DFT results

Fm-3m Rb2TeCl6(110) on P63mc CdS(11-20) / r2SCAN+rVV10 / work of separation: 0.156 J/m² / closest atomic contact across the interface: 2.60 Å / interface dipole: -0.967 eV
Cu (111)/baddeleyite-type HfO2 (001) interface / r2SCAN+rVV10 (remark: this method failed a lab check: a work of adhesion's change between two substrates) / work of separation: 1.06 J/m² / work of adhesion (capped at twice the metal surface energy): 1.06 J/m² / equilibrium contact angle: 115 deg
K (110) on a K2Pt (111) substrate, fit 2 / r2SCAN+rVV10 / closest atomic contact across the interface: 3.30 Å / interface dipole: 1.05 eV
CuAl (001) on a ThO2 (111) substrate / r2SCAN+rVV10 (remark: this method failed a lab check: work of separation) / work of separation: 1.17 J/m²
InxGa1−xAs (x = 0.125)/Al0.5Ga0.5As0.75P0.25 heterojunction, coherently strained to (001)-oriented GaAs / HSE06 + SOC / CBO (Al0.5Ga0.5As0.75P0.25 relative to In0.125Ga0.875As): 0.386 eV / VBO (In0.125Ga0.875As relative to Al0.5Ga0.5As0.75P0.25): 0.424 eV / computed energy gap of In0.125Ga0.875As: 1.09 eV / computed energy gap of Al0.5Ga0.5As0.75P0.25: 1.90 eV
BP (111)A on an InGaN2 (010) [wurtzite (10-10)] substrate, fit 2 / r2SCAN+rVV10 / work of separation: 3.23 J/m² / closest atomic contact across the interface: 1.54 Å / interface dipole: 0.387 eV
β-AlInxGa1−xO3 (x = 0.25)/β-(AlxGa1−x)2O3 (x = 0.25) heterojunction, coherently strained to (−201)-oriented β-Al0.5Ga1.5O3 / a dielectric-dependent hybrid + SOC / CBO (β-Al0.5Ga1.5O3 relative to β-AlIn0.25Ga0.75O3): -0.277 eV / computed energy gap of β-AlIn0.25Ga0.75O3: 5.80 eV / computed energy gap of β-Al0.5Ga1.5O3: 5.55 eV
TaO2 (100) on a rhombohedral Ga2O3 (0001) substrate / r2SCAN+rVV10 (remark: this method failed a lab check: work of separation) / work of separation: 0.702 J/m²
Fm-3m Ba2MgWO6(110) on P-4m2 AlGaAs2(112) [zincblende (110)] / r2SCAN+rVV10 with HSE06 band edges / VBO (Ba2MgWO6 relative to AlGaAs2): -3.21 eV / CBO (Ba2MgWO6 relative to AlGaAs2): -0.671 eV
Fm-3m Li2O(111) on P63/mmc MoTe2(0001) / r2SCAN+rVV10 with HSE06 band edges / VBO (Li2O relative to MoTe2): 0.0518 eV / CBO (Li2O relative to MoTe2): 5.51 eV
PtSe2 (0001) on a Fe2B (101) substrate / r2SCAN+rVV10 / work of separation: 1.37 J/m² / closest atomic contact across the interface: 2.36 Å / work function difference (PtSe2 minus Fe2B): 0.718 eV
Fm-3m SrTe(100) on Ibam Ba2ZnAs2(010) / r2SCAN+rVV10 with HSE06 band edges / VBO (SrTe relative to Ba2ZnAs2): -0.831 eV / CBO (SrTe relative to Ba2ZnAs2): 0.250 eV
ScSb (100) on a Bi2Se3O10 (11-1) substrate / r2SCAN+rVV10 / closest atomic contact across the interface: 1.98 Å / interface dipole: -0.0185 eV
WSeS/PtTeSe van der Waals heterostructure / HSE06 with r2SCAN's spin-orbit shift / computed energy gap of PtTeSe: 1.13 eV / computed energy gap of WSeS: 1.90 eV
ErMg (111) on a PtIn2 (111) substrate / r2SCAN+rVV10 / work of separation: 2.61 J/m² / closest atomic contact across the interface: 2.72 Å / work function difference (ErMg minus PtIn2): -1.46 eV
La2O (Fd-3m) / r²SCAN / formation energy: -1.90 eV atom⁻¹